First-principles data

Ti6O (P-31c) was studied in r²SCAN, where its density equals 4.73 g cm⁻³, its decomposition energy (negative if stable) equals -12 meV per atom, its cohesive energy (E_coh) equals 5.31 eV per atom and its D(EF) equals 0.53 per eV per atom.